Simulation summary

We ran HSE06 on a (10-10) slab of titanium tin antimonide (Ti6SnSb2) (P-62m) (18.6 Å film) and found that its work function φ is 3.80 eV.
We ran SOGGA on a (11-20) slab of Ru3Rh3Co intermetallic (R3m) (5.3 Å film) and found that its work function φ is 4.66 eV.
We ran r2SCAN on a (11-20) slab of CaMgAu2 intermetallic (R-3m) (7.0 Å film) and found that its work function φ is 3.08 eV.
When the anti-post-perovskite V3PN(110) surface (5.9 Å film) is calculated with HSE06, the work function φ is 3.85 eV.
When a (010) slab of Ru3Ga2Al intermetallic (Cmmm) (6.3 Å film) is calculated with r²SCAN+SOC, the work function φ is 4.64 eV.
We ran optB86b-vdW on a (110) slab of Y3Ru2Zn intermetallic (P4/mmm) (9.6 Å film) and found that its work function φ is 3.75 eV.
We ran PBEsol on a (100) slab of praseodymium titanium germanide (PrTiGe) (P4/nmm) (4.0 Å film) and found that its work function φ is 3.01 eV.
When a (010) slab of BaAg5Ga2 intermetallic (Immm) (11.3 Å film) is calculated with HSE06, the work function φ is 3.50 eV.
We ran vdW-DF-C09 on a (010)-cut slab of barium indium lead phosphide (Ba2InPbP) (about 10 Å thick (on the ordered crystal's own axes), with Ga for the outermost In) and found that its work function φ is 2.75 eV.
When the (311) surface of L12 AuCu3 (Pm-3m) (4.5 Å film) is calculated with PBEsol, the work function φ is 4.82 eV.
We ran r²SCAN+SOC on a (110) slab of chromium silicide (Cr3Si4) (I4/mmm) (4.3 Å film) and found that its work function φ is 4.52 eV.
When a (110) slab of Ta3VW2 intermetallic (P4/mmm) (9.0 Å film) is calculated with SOGGA, the work function φ is 4.84 eV.
When the (100) surface of LuCo2Ge2 (I4/mmm) (3.9 Å film) is calculated with HISS, the work function φ is 4.42 eV.
When the (110) surface of Y3Pd2Al (P4/mmm) (9.8 Å film) is calculated with AM05, the work function φ is 2.74 eV.
When a (110) slab of RuNi8 intermetallic (I4/mmm) (10.5 Å film) is calculated with HSE06 (remark: doubtful: the cells may be in different spin or electronic states, so their differences needn't come from the stated change), the work function φ is 4.15 eV.
We ran PBEsol on a (100)-cut slab of ZrCoBC (about 10 Å thick (on the ordered crystal's own axes), with Mn for the outermost Co) and found that its work function φ is 4.30 eV.
We ran HSE06 on a (110) slab of ScZr4Cu intermetallic (P4/mmm) (4.5 Å film) and found that its work function φ is 3.67 eV.
When a (010)-cut slab of SrCaGa2 intermetallic (about 8 Å thick (on the ordered crystal's own axes), with Ba for the outermost Ca) is calculated with vdW-DF-C09, the work function φ is 1.51 eV.
We ran PBEsol on the (110) surface of Pt4AuCu (P4/mmm) (5.9 Å film) and found that its work function φ is 5.58 eV.
We ran MS-B86bl on a (100) slab of calcium manganese rhodium phosphide (CaMnRhP2) (I-4m2) (7.9 Å film) (remark: doubtful) and found that its work function φ is 3.76 eV.
When a (100) slab of strontium palladium silicide (SrPd2Si2) (I4/mmm) (4.3 Å film) is calculated with HSE06, the work function φ is 3.48 eV.
We ran HSE06 on a (110) slab of gold germanide (Au8Ge) (I4/mmm) (18.5 Å film) and found that its work function φ is 4.82 eV.
We ran HSE06 on a (10-10)-cut slab of MgIr2Sn2 intermetallic (about 12 Å thick (on the ordered crystal's own axes), with Pt for the outermost Ir) and found that its work function φ is 4.65 eV.
When a (100) film of Ru2Co3 (about 11 Å thick ({211} on the underlying cubic axes), with Ag for the outermost Ru) is calculated with HSE06 (remark: doubtful), the work function φ is 4.24 eV.
We ran HSE06 on the SrCo2PAs(100) surface (I4mm) (3.8 Å film) (remark: doubtful) and found that its work function φ is 4.40 eV.
We ran r2SCAN on a (10-10) slab of magnesium nickel arsenide (Mg2Ni3As) (P6_3/mmc) (12.9 Å film) and found that its work function φ is 4.06 eV.
When the (001) surface of FeRh2Al8 (Immm) (5.3 Å film) is calculated with HSE06 (remark: not the ground state), the work function φ is 4.27 eV.
When the neutral V_Br defect in a sheet of zinc bromide (ZnBr2) (36-atom cell) is calculated with r²SCAN+D3(BJ)-ATM, the work function φ is 3.39 eV.
We ran LDA on a (111) film of Cu3Sn (about 9 Å thick, with In for the outermost Sn) (remark: doubtful) and found that its work function φ is 4.69 eV.
When a (100) slab of barium platinum germanide (BaPtGe3) (I4mm) (4.6 Å film) is calculated with r2SCAN, the work function φ is 3.66 eV.
We ran MS-PBEl on a (100) slab of Y2Au2Bi intermetallic (P4/mbm) (7.9 Å film) and found that its work function φ is 3.62 eV.
When a (100) slab of barium ruthenium iridium germanide (BaRuIrGe2) (I-4m2) (4.3 Å film) is calculated with TASK, the work function φ is 3.69 eV.